Simulation summary

At the DFT (r2SCAN) level, YCo4Al (space group Cmmm) shows a density of 6.68 g/cm³, an energy above competing phases of 31 meV/atom, a cohesive energy of 4.67 eV/atom and a states at Fermi level of 0.52 per eV per atom.

According to r²SCAN+rVV10, Ta₂NO₇ (space group P1̄) has a density of 6.54 g/cm³, an energy above competing phases of 65 meV/atom and a cohesive energy of 6.34 eV/atom.

At the DFT (r2SCAN) level, Mg₂La₂Te₅ (space group P4₂/nmc) shows a density of 5.06 g/cm³, an energy above competing phases of 27 meV/atom and a cohesive energy of 4.01 eV/atom.

At the DFT (r2SCAN) level, Mn7Co9B4 (space group Cmmm) shows a density of 7.69 g/cm³, an energy above competing phases of 99 meV/atom, a cohesive energy of 4.69 eV/atom and a states at Fermi level of 0.61 per eV per atom.

At the DFT (r2SCAN) level, ZrO2 (space group P42/nmc) shows a density of 6.04 g/cm³ and a cohesive energy of 7.51 eV/atom. When it is measured, the density is 6.1 g/cm³ (tetragonal, theoretical density). When ZrO2 (P21/c) is measured, the cohesive energy is 7.59 eV per atom (atomization enthalpy at 298 K, from measured heats, thermochemical cycle).

According to r²SCAN+U, Mo₈O₂₁ (space group R3̄m) has a density of 3.67 g/cm³ and an energy above competing phases of 46 meV/atom.

According to DFT (r2SCAN), VTa₂N₅ (space group Pnma) has a density of 8.20 g/cm³, an energy above competing phases of 111 meV/atom and a cohesive energy of 6.64 eV/atom.

At the r²SCAN+U level, CoZn₂F₆ (space group Pbcn) shows a density of 4.91 g/cm³ and an energy above competing phases of 9 meV/atom.

According to DFT (r2SCAN), Fe₅B₃ (space group I4/mcm) has a density of 7.22 g/cm³, a cohesive energy of 5.48 eV/atom and a states at Fermi level of 0.456 per eV per atom.

At the DFT (r2SCAN) level, Ti₂ZrC (space group I4/mmm) shows a density of 5.21 g/cm³, an energy above competing phases of 119 meV/atom, a cohesive energy of 6.11 eV/atom and a states at Fermi level of 1.24 per eV per atom.

According to r²SCAN+rVV10, Hf₁₆O₃₃ (space group P1) (no spin) has a density of 10.05 g/cm³ and a cohesive energy of 7.84 eV/atom.

According to DFT (r2SCAN), SnCa₄O₅ (space group P2₁/m) has a density of 3.94 g/cm³, an energy above competing phases of 69 meV/atom and a states at Fermi level of 0.03 per eV per atom.

According to r²SCAN+rVV10, MoBa₂N₂ (space group P6₃/m) has a density of 5.86 g/cm³, an energy above competing phases of 124 meV/atom, a cohesive energy of 4.79 eV/atom and a states at Fermi level of 0.39 per eV per atom.

According to r²SCAN+rVV10, VScAsSe₂ (space group P2/m) has a density of 5.18 g/cm³, an energy above competing phases of 76 meV/atom, a cohesive energy of 4.79 eV/atom and a states at Fermi level of 0.24 per eV per atom.

At the DFT (r2SCAN) level, Ba2FeN2 (space group I4/mmm) shows a density of 5.46 g/cm³, a cohesive energy of 4.18 eV/atom and a states at Fermi level of 0.446 per eV per atom.

According to DFT-PBEsol, FeMnN₂ (space group P4̄m2) has a density of 6.24 g/cm³, an energy above competing phases of 3 meV/atom and a states at Fermi level of 0.78 per eV per atom.